Simulation summary

## ScPt2Sn [P6_3/mmc], neutral interstitial platinum (Pt_i), calculated in a cell of 32 atoms
r2SCAN results
largest shift of a host atom: 0.463 Å

## Mg6NiO8 [Fm-3m], neutral Mg interstitial, 30-atom cell
r2SCAN results
largest shift of a host atom: 0.248 Å

## Nb6O [C2/m], neutral missing niobium atom (v_Nb) (site 2 of 2), calculated in a cell of 28 atoms
r2SCAN results
largest shift of a host atom: 0.106 Å

## Ca2ZnNSb [P4/mmm], neutral N vacancy, 30-atom cell
r2SCAN results
largest shift of a host atom: 0.122 Å

## Sn2Ge2Si3 [Cm], neutral missing silicon atom (v_Si) (site 6 of 6), calculated in a cell of 42 atoms
r2SCAN results
largest shift of a host atom: 2.038 Å

## BaSrGa4O8 [P-31m], neutral Ba interstitial, 42-atom cell
r2SCAN results
largest shift of a host atom: 0.919 Å

## Ca3Au2Ga7 [C2/m], neutral interstitial calcium (Ca_i), calculated in a cell of 36 atoms
r2SCAN results
largest shift of a host atom: 2.751 Å

## RbAgPtF6 [P312], neutral oxygen interstitial (O_i), calculated in a cell of 27 atoms
PBEsol results
largest shift of a host atom: 1.708 Å

## MgCdZn2Se4 [P3m1], neutral interstitial zinc (Zn_i), calculated in a cell of 32 atoms
HSE06 results
largest shift of a host atom: 0.179 Å

## infinite-layer CaCuO2, neutral interstitial oxygen (O_i), calculated in a cell of 32 atoms
r2SCAN results
largest shift of a host atom: 0.223 Å

## W3MoS3Te5 [P1], neutral hydrogen interstitial (H_i), calculated in a cell of 24 atoms
r2SCAN+rVV10 results
largest shift of a host atom: 0.074 Å

## La2Pt4AlSi3 [C222], neutral interstitial silicon (Si_i), calculated in a cell of 30 atoms
r2SCAN results
largest shift of a host atom: 1.228 Å

## GaAlSb2 [C222], neutral hydrogen interstitial (H_i), calculated in a cell of 24 atoms
r2SCAN results
largest shift of a host atom: 0.546 Å

## Ca4Bi2O [I4/mmm], neutral Ca vacancy (14-fold site), 35-atom cell
r2SCAN results
largest shift of a host atom: 0.195 Å

## Cu2MnGeS4 [Pmn2_1], neutral hydrogen interstitial (H_i), calculated in a cell of 32 atoms
r2SCAN results
largest shift of a host atom: 0.484 Å

## Ba2PtInO6 [Fm-3m], neutral boron interstitial (B_i), calculated in a cell of 30 atoms
r2SCAN results
largest shift of a host atom: 0.572 Å

## YbAl2 [Fd-3m], neutral oxygen interstitial (O_i), calculated in a cell of 24 atoms
r2SCAN results
largest shift of a host atom: 0.168 Å

## Sc4InGa3N8 [P3m1], neutral missing gallium atom (v_Ga) (site 2 of 3), calculated in a cell of 48 atoms
r2SCAN results
largest shift of a host atom: 1.720 Å

## TiSn2TaSe8 [C2/m], neutral interstitial tin (Sn_i), calculated in a cell of 24 atoms
r2SCAN+D3(BJ) results
largest shift of a host atom: 0.403 Å

## Ag12InSn3 [P4/mmm], neutral interstitial tin (Sn_i), calculated in a cell of 32 atoms
r2SCAN results
largest shift of a host atom: 1.285 Å

## AuAg [P-3m1], neutral He interstitial, 36-atom cell
r2SCAN results
largest shift of a host atom: 0.207 Å

## Ti3Nb2Al2C3 [R-3m], neutral interstitial carbon (C_i), calculated in a cell of 40 atoms
r2SCAN results
largest shift of a host atom: 0.191 Å

## In6NAs5 [Cm], neutral hydrogen interstitial (H_i), calculated in a cell of 36 atoms
r2SCAN results
largest shift of a host atom: 0.621 Å

## AgPbSeF [P4/nmm], neutral hydrogen interstitial (H_i), calculated in a cell of 32 atoms
r2SCAN results
largest shift of a host atom: 0.519 Å